{"formula": "Co2Pt", "sg": "P-3m1", "case": "+1% equibiaxial strain in (0001)", "xc": "r2SCAN-L", "calculated E_gap [eV]": 0.00}
{"formula": "ScP", "sg": "Fm-3m", "case": "using the GaP cell parameters", "expt.": "unstrained ScP (Fm-3m): band gap 1.1 eV", "xc": "HSE12s", "calculated E_gap [eV]": 0.00}
{"formula": "PbO2", "sg": "Pnma", "expt.": "PbO2 (β, P42/mnm): optical gap 1.7 eV", "xc": "HSE", "remark": "doubtful", "calculated E_gap [eV]": 0.43}
{"formula": "Au9In3Bi2Sb", "sg": "R3", "case": "pressure: 8 GPa", "xc": "DFT-LDA", "calculated E_gap [eV]": 0.00}
{"formula": "LaZnGa", "sg": "P63/mmc", "xc": "r2SCAN+D3(BJ)", "calculated E_gap [eV]": 0.00}
{"formula": "Y3Fe2B2N3", "sg": "I4/mmm", "case": "ferromagnetic", "xc": "MS1", "calculated E_gap [eV]": 0.00}
{"formula": "Cu2CdSnTe4", "sg": "I-42m", "case": "+2% uniaxial strain along [110]", "xc": "vdW-DF2", "calculated E_gap [eV]": 0.00}
{"formula": "TaWMoN3", "sg": "R3", "xc": "GGA-PBEsol", "calculated E_gap [eV]": 0.00}
{"formula": "CTe2", "sg": "P42/mnm", "case": "pressure: 2 GPa", "xc": "DD-r2SCANH", "calculated E_gap [eV]": 0.79}
{"formula": "Zr4S5Se2Te", "sg": "P3m1", "case": "at 6 GPa", "xc": "DFT-LDA", "calculated E_gap [eV]": 0.00}
{"formula": "Zn4S2SeTe", "sg": "Pm", "case": "(001) plane strained biaxially by -2.4%, remaining dimensions unchanged", "xc": "HISS", "calculated E_gap [eV]": 2.07}
{"formula": "Ba4Pd2Au", "sg": "R-3m", "xc": "r2SCAN-L", "calculated E_gap [eV]": 0.00}